Calculations on Mg5Bi (P-62m) with rMS-RPBEl (remark: doubtful: it includes the strain energy of another functional's geometry) yield a formation energy of -0.05 eV/atom. Calculations on V5Pd (C2/m) with DFT-PBEsol yield a formation energy of -0.13 eV/atom. Calculations on ZrTi3Fe4H4 (Fmm2) with r2SCAN+rVV10 (remark: doubtful: a missing or small moment may come from starting with too little spin, or none) yield a formation energy of -0.17 eV/atom. With DFT-PBEsol, we obtain for Cd6S5Te (C2) a formation energy of -0.58 eV/atom. Calculations on Y4PdAg2Ga (R-3m) with DFT-PBEsol yield a formation energy of -0.56 eV/atom. With vdW-DF2, we obtain for a sheet of In3GaSe3S (Pmc2_1) (1 layer thick) (remark: doubtful: it includes the strain energy of another functional's geometry) a formation energy of -0.44 eV/atom. With HSE06+D3(BJ), we obtain for a sheet of Hf2Zr2SnS10 (C2/m) (1 layer thick) (remark: doubtful: it includes the strain energy of another functional's geometry) a formation energy of -1.47 eV/atom. Calculations on HfMoSb4 (Cm) with DFT-PBEsol yield a formation energy of -0.26 eV/atom. With SCAN+rVV10, we obtain for Cs2AgCuBr6 (I4/mmm) (remark: doubtful: it includes the strain energy of another functional's geometry) a formation energy of -1.26 eV/atom. Calculations on SrMg6AlIn (P4mm) with hybrid DFT (HSE06) yield a formation energy of -0.13 eV/atom. Calculations on TaNb2Ge2 (P4/mbm) with DFT (r2SCAN) yield a formation energy of -0.46 eV/atom. Calculations on Hf4Zr2MnZn5 (Cm) with DFT (r2SCAN) yield a formation energy of -0.22 eV/atom. Calculations on CoPtCuAl5 (P4mm) with MACE-MPA-0 (machine-learned potential) yield a formation energy of -0.44 eV/atom. Calculations on In2Ga3As4Sb (Imm2) with hybrid DFT (HSE06) yield a formation energy of -0.37 eV/atom. Calculations on Au5Cu3 (P4/mmm) with hybrid DFT (HSE06) (remark: doubtful: it includes the strain energy of another functional's geometry) yield a formation energy of -0.06 eV/atom. With mBEEF, we obtain for a sheet of Zr3TaSe8 (R-3m) (1 layer thick) (remark: doubtful: it includes the strain energy of another functional's geometry) a formation energy of -1.23 eV/atom.